DFT results

crystal  symmetry  case  theory  remark  result
self-trapped-hole peroxide state (q = +2) in a-In-Ga-Zn-O with In:Ga:Zn = 5:1:6  -  localized within a few Å of a VBM O site, initial d(O–Zn) = 1.87, 1.87, 1.93 Å, EF = E_CBM, vs. the pristine film  r²SCAN  a learned potential made the glass; not checked against measurements, and a related check on crystals missed; one site in one model; the holes would rather be in the valence band  E^f (q = +2) 2.50 eV
decomposition of adsorbed CH3C(C)(CH3)NH2 to adsorbed CH3C(C)CH3 and adsorbed NH2 on the Mo(110) surface  -  -  RPBE//rev-vdW-DF2  -  transition-state energy relative to the adsorbed reactant 0.74 eV
amorphous InGaZnO4 generated with a cooling rate of 270 K/ps  -  In atom (bonded to 5 O at 2.06 to 2.31 Å), pristine structure from quench run 7  r2SCAN with semicore states  such values missed their lab check, which had only other elements; a learned potential made the glass  ¹¹⁵In C_Q -229 MHz
gas-phase reaction TeHPh → Te + C6H6  -  -  ωB97M(2)//PBE0-D3(BJ)  not checked against measurements; spin-orbit coupling is treated only roughly  ΔH_298K for the reaction 73.6 kJ mol⁻¹
substitutional rhenium on the molybdenum sublattice of an unsupported 2H-MoS2 monolayer at 2% tensile biaxial strain  -  -  dielectric-dependent range-separated hybrid r2SCAN  depends on the cell's size; such values missed their lab check  transition level ε(+1/0) measured from the VBM 1.41 eV; transition level ε(+1/0) measured down from the CBM 0.83 eV; charge-state transition energy E(+1/0) on the absolute vacuum scale -5.10 eV
Mo3Si  Pm-3n  one H atom captured by the Mo monovacancy, H with 3 Mo and 1 Si neighbors, including Mo vacancy formation, chemical potentials from gaseous H2 for H and the pure element for Mo  r²SCAN  not checked against measurements  energy of solution ΔE_sol (ZPE not included) 2.23 eV; solution energy E_sol including zero-point energy 2.31 eV
Ru  P63/mmc  free-standing 2.35 nm thick (0001) film, 11 atomic layers, 300 K, current along [1-100]  PBEsol on rescaled r2SCAN geometries  not checked against measurements  G_ball/W (ΔEF = -0.2 eV) 44.2 G₀/nm; G_ball/W (ΔEF = -0.1 eV) 44.0 G₀/nm; G_ball/W (ΔEF = +0.1 eV) 47.8 G₀/nm; G_ball/W (ΔEF = +0.2 eV) 47.9 G₀/nm
coincidence interface of NiAl(110) with N-terminated wurtzite AlN(000-1)  -  8:11 heterointerface supercell, azimuthal angle 12.4°, misfit strain of 3.7% and -2.7% accommodated in AlN  r²SCAN  an idealized interface; the partner is strained, as a thick film wouldn't be; a lower structure may exist  shortest Al-Al distance across the interface 2.65 Å; nearest-neighbor Al-N distance across the interface 1.88 angstrom; nearest-neighbor Ni-Al distance across the interface 2.72 angstrom; nearest-neighbor Ni-N distance across the interface 1.98 angstrom
isolated system of one neutral aluminum atom and one neutral arsenic atom  -  state: lowest found, energy reference: free atoms  scalar-relativistic LDA  not checked against measurements  potential energy of interaction with the atoms 1.8 Å apart -0.847 eV; potential energy of interaction with the atoms 2 Å apart -2.212 eV; potential energy of interaction with the atoms 2.2 Å apart -2.833 eV
baddeleyite-type HfO2  -  oxygen interstitial, charge +1, spin 1/2, about C1 symmetry, nucleus: O with 1 O at 1.38 Å and 3 Hf at 2.17 to 2.77 Å, part of the defect and with the most spin  r2SCAN on HSE06 geometries  -  Voronoi spin population of the atom 0.495 electrons
amorphous phase of In-Ga-Zn-O with 1:3:2 cation stoichiometry  -  Zn atom (bonded to 4 O; 3.96 Å from the defect) at interstitial H (charge -1; as H on metal; nearest metals Ga at 1.6 Å, Zn at 1.8 Å, Ga at 3.0 Å, Ga at 3.3 Å and Zn at 3.4 Å)  r²SCAN  not checked against measurements; a learned potential made the glass; usually not the lowest form at this charge; without the cell's charged background, about 0.2 eV higher per unit of positive charge; with the core hole its sign may differ  Zn 1s binding energy shift without final-state effects, relative to the Zn average in the defect-free film 0.55 eV; initial-state ΔBE(Zn 1s) vs. the same atom without the defect -0.17 eV
amorphous phase of In-Ga-Zn-O with 2:2:1 cation stoichiometry  -  O atom (bonded to 1 In, 1 Ga and 1 Zn; 1.94 Å from the defect) at interstitial H (charge -1; as a hydroxyl; nearest metals Ga at 2.4 Å, Zn at 2.4 Å, Ga at 2.6 Å, In at 2.8 Å and Zn at 2.9 Å)  HSE06 on r2SCAN geometries  such values missed their lab check; a learned potential made the glass; it may ionize in a larger cell; metals trap two of the electrons, and in HSE06 such forms are almost never as stable as charge +1  ¹⁷O C_Q 4.43 MHz
β-Si3N4  -  silver replacing silicon, M_tot = 2 μ_B at q = -1, M_tot = 1 μ_B at q = -2  DD-r2SCAN  from an extrapolated curve; such barriers missed their lab check, and real ones can be far lower  classical hole trapping barrier from configuration-coordinate potential energy curves, defect charge -2 before capture 1.63 eV
aqueous-phase reaction SiH2(OH)-Si(SiH3)(GeH3)2 + HF2⁻ (Si–Si cleavage, SiGe cluster model)  -  associative pathway, 3 additional explicit waters, etchant concentration 1 mol/L  PBE0-D3(BJ)/SMD//B3LYP-D4  this method missed its lab check  Gibbs free energy of the product complex relative to the separated reactants at 25 °C -63.7 kJ mol⁻¹
amorphous In-Ga-Zn oxide (In:Ga:Zn = 4:2:3)  -  O atom (neighbours Zn at 1.99 Å (which has 4 O), In at 2.20 Å (5 O), In at 2.21 Å (6 O), In at 2.28 Å (6 O)), defect-free, quenched sample 4, 1 eV broadening, energy scale calibrated to ZnO's measured peak  r2SCAN with a full core hole  not checked against measurements; a learned potential made the glass  σ_peak (O K-edge absorption, 1st of 4 peaks) 0.89 Mb; O K-edge XAS peak cross-section (peak 2 of 4) 0.68 Mb; σ_abs at the 3rd of 4 O K-edge peaks 1.05 Mb; absolute height of the 4th of 4 oxygen K-edge XAS peaks 0.54 Mb
CuAu-type In0.5Ga0.5As  -  interstitial sodium diffusion, an ordered alloy, path: the lowest for long-range travel within one plane, charge +1  HSE06  not checked against measurements  diffusion energy barrier 0.81 eV